Calculations on a hafnium-for-aluminum substitution complexed with a zinc-for-aluminum substitution (Hf_{Al}–Zn_{Al}) in w-aluminum nitride (charge -1, spin 1/2, about Cs symmetry, nucleus: N with 4 Al at 1.87 to 1.90 Å, 3.66 Å from the atom with the most spin, mean of 2 alike) with PBEsol on HSE06 geometries (remark: the sign means little, as η is near 1) yield a ¹⁴N quadrupole coupling constant e²qQ/h of -0.09 MHz.